Simulation summary

crystal; space group; method; remark; result
AmBaCrO6Sr; C2/c; r²SCAN+U; -; mean electron mass 2.30 m_e
RbMgCrCl6; P312; hybrid DFT (HSE06); -; sizes of the largest moments within atomic spheres (Cr) 2.77 μB
AgBaNdSeTe2; Cmcm; hybrid DFT (HSE06); 4f levels left out; calculated band gap 1.43 eV
CoRh2; P-3m1; DFT (r2SCAN); -; energy of formation 0.05 eV/atom